r2SCAN+rVV10 predicts that a surface Ir atom (bonded to 9 Ir, and to 2 C of the adsorbate; 0.2 Å above the adsorbate-free surface's top heavy atom) beside intact adsorbed CpH on bare Ir(111) (coverage 0.98 per nm²) has a shortest bond length Ir-Ir of 2.70 Å, a longest bond length Ir-Ir of 2.81 Å, a shortest bond length Ir-C (to the adsorbate) of 2.17 Å and a longest bond length Ir-C (to the adsorbate) of 2.28 Å.